r2SCAN run on Na2CdZn3AlGaO8 (P1, No. 1) finished: static εr = 7.3
PBEsol run on Be2GeTiP4 (I-4, No. 82) finished: E_f = -0.26 eV atom⁻¹
HSE06 run on Ga5PAs3Sb (R3m, No. 160), uniaxial strain ε = +2.25% along [11-20] finished: calculated Eg = 0.27 eV
r2SCAN run on LaCeIr2Ga6 (Amm2, No. 38), (001)-plane biaxial strain: -1% finished: lowest q = 0 optical phonon frequency ν_opt (minus sign if imaginary) = 52.90 cm⁻¹
PET-OMAD-S+D3(BJ) (machine-learned potential) run on NaN3 (R-3m), started as R-3m finished: average volume per atom = 14.0 Å³/atom
r2SCAN run on WMo2CoRu (Fmm2, No. 42) finished: electronic density of states near the Fermi level (within about 0.4 eV) = 0.976 states/eV per atom, maximum phonon frequency at Γ (simulation cell) = 250.8 cm⁻¹
GW (G₀W₀@PBEsol) run on RbCuTe (P-6m2), on the lattice of KCuTe finished: calculated smallest direct gap = 1.633 eV
PBEsol run on Hg3Cd5S5Se3 (P3m1, No. 156) finished: G_VRH = 15.82 GPa, aggregate Young's modulus Y (VRH) = 43.42 GPa, C11 = 79.41 GPa, C12 = 49.76 GPa, C13 = 41.03 GPa, C33 = 89.08 GPa
SevenNet-0 (machine-learned potential) run on Sr3Ga2Se6 (I4/mmm, No. 139) finished: E_f = -1.29 eV atom⁻¹
PBEsol run on Cs3TaS2Se2 (Fmm2, No. 42), (001)-plane biaxial strain: +1% finished: lowest q = 0 optical phonon frequency ν_opt (minus sign if imaginary) = 33.72 cm⁻¹
HSE12 run on Li2RuIn (F-43m) finished: lowest q = 0 optical phonon frequency ν_opt (minus sign if imaginary) = 173.5 cm⁻¹
r2SCAN run on Y2PdSi (Amm2, No. 38) finished: calculated density = 5.753 g/cc, average nearest-neighbour interatomic distance = 2.826 Å, lattice constant a = 4.238 Å, length of lattice vector b = 3.942 Å, cell parameter along the c axis = 10.79 Å, mean bond length between the Pd site and its 2 nearest neighbours = 2.678 Å